| compound | symmetry | functional | remark | formation energy [eV/atom] |
|---|---|---|---|---|
| TiPt<sub>3</sub>Li<sub>2</sub> | Cmmm, no. 65 | rev-vdW-DF2 | doubtful: it includes the strain energy of another functional's geometry | -0.8 |
| NaSO4 | P-1 | PBEsol | - | -1.5 |
| Mo2Si | P-31m | LAK | doubtful: it includes the strain energy of another functional's geometry | 0.3 |
| Sc4RuPd2Zn | R-3m | r2SCAN | - | -0.7 |